- amorphous SiO2 surface with 4.1 fluorine atoms per square nanometer, etch step (*O)3SiF + CH3F(g) → (*O)2SiF2 + *OCH3 (CH3F breaking the Si-O back bond), at the Si that starts bonded to F at 1.56, O at 1.61, O at 1.62 and O at 1.64 Å, whose 1.61 Å bond breaks, 1.45 nm² cell: transition-state theory on HSE06-D3(BJ)//r2SCAN+rVV10 with a CCSD(T) cluster correction (remark: r2SCAN+rVV10 missed its lab check on barriers; one patch of a glass that a learned potential made; one site of one small amorphous model; other bonds change too; the surface is metastable, as it has a lower form) log10 of the rate of passage through the TS in s⁻¹ per free site from the gas-phase reactant at 1 Torr and 25 °C -42.5, log10 of the rate of passage through the TS in s⁻¹ per free site from the gas-phase reactant at 1 Torr and 250 °C -23.3, log10 of the rate of passage through the TS in s⁻¹ per free site from the gas-phase reactant at 1 Torr and 600 °C -12.9, log base 10 of the per-second reaction rate constant of the adsorbed species at 25 °C -36.7, log base 10 of the per-second reaction rate constant of the adsorbed species at 250 °C -15.9, log base 10 of the per-second reaction rate constant of the adsorbed species at 600 °C -4.7
- rearranged form of amorphous Al2O3 with F, recoil ejection of O from the surface, kick along the outward normal to the O atom, which has 3 O-Al bonds to the surface and lies 1.41 Å below the highest atom, 1.11 nm² cell at 0 K, one trajectory after a recoil of 12.66 eV: r2SCAN molecular dynamics (remark: a learned potential made the glass) magnetization integrated over the atomic spheres of the O at 4.42 fs 0.00 Bohr magnetons, magnetization integrated over the atomic spheres of the O at 9.28 fs 0.00 Bohr magnetons, magnetization integrated over the atomic spheres of the O at 14.21 fs 0.00 Bohr magnetons, magnetization integrated over the atomic spheres of the O at 22.33 fs 1.17 Bohr magnetons, magnetization integrated over the atomic spheres of the O at 32.73 fs 1.33 Bohr magnetons, magnetization integrated over the atomic spheres of the O at 44.97 fs 1.43 Bohr magnetons
- GaAs, Rh_Ga center, net spin 0 μB at charge +2 and 1 μB at charge +1: hybrid DFT (HSE06) (remark: one charge would lose its carrier to a band; such values missed their lab check) full width at half maximum of the emission band at 0 K for electron capture at charge +2 0.12 eV
- amorphous In-Ga-Zn oxide (In:Ga:Zn = 2:1:2), O atom (bonded to 2 In, 1 Ga and 1 Zn; 2.88 Å from the defect) at an O vacancy (charge +2; the missing O was bonded to 2 In, 1 Ga and 1 Zn; nearest metals Ga at 1.6 Å, Zn at 1.9 Å, In at 2.5 Å, In at 2.7 Å and In at 3.3 Å): HSE06 on r2SCAN geometries (remark: such values missed their lab check; a learned potential made the glass; includes a lasting rearrangement of the glass) ¹⁷O QCC (C_Q) -3.21 MHz
- TS3 of the acid hydrolysis of the Si-N bond in Si(NH2)2(OH)-NHSiH3 (a silicon nitride cluster model) with H3O⁺ in water, 6 further explicit waters, etchant at 1 mol/L, associative path; at this point: 2 H transfers: B3LYP-D4/C-PCM distance between the central Si and the leaving N 1.735 Å, imaginary-mode frequency νi (magnitude) 561 cm-1
- orthorhombic Si2CN4 (Aea2), Ag_Si center: DD-RSH-CAM (remark: less sure for a partly filled d or f shell; the carriers may be the host's own; a charge may not be stable) (3+/2+) charge transition level above the VBM 0.77 eV, (3+/2+) charge transition level below the CBM 6.69 eV
- monoclinic Ga2O3, (Zn_Ga–N_O) defect complex, in its lowest form at each charge: hybrid DFT (HSE06) (remark: not checked against measurements) hydrostatic strain-induced shift in formation energy for charge state q = 0 at ΔV/V = -1.5% 101 meV, hydrostatic strain-induced shift in formation energy for charge state q = 0 at ΔV/V = +1.5% -100 meV, E_form(ε_biax = -2%) − E_form(ε_biax = 0), (001) plane, q = 0 444 meV, E_form(ε_biax = +2%) − E_form(ε_biax = 0), (001) plane, q = 0 -438 meV, formation energy change ΔE_form of the defect in charge state 0 (uniaxial stress ∥ [100], -1% strain) 115 meV, formation energy change ΔE_form of the defect in charge state 0 (uniaxial stress ∥ [100], +1% strain) -112 meV
- C (Fd-3m), interstitial Mg, charge -2: hybrid DFT (HSE06) (remark: from a small supercell, whose images affect the defect strongly) nearest-neighbor Mg–C distance 1.80 Å, bond-stretching force constant k between Mg and its nearest C neighbor 25.4 eV/Å², d(Mg–C) for the 2nd closest C atom 1.82 Å, radial Mg–C force constant kr (2nd closest neighbouring C atom) 24.9 eV/Å², 3rd shortest Mg–C interatomic distance 1.85 Å, Mg–C bond-stretching force constant k (3rd closest C atom) 21.9 eV/Å²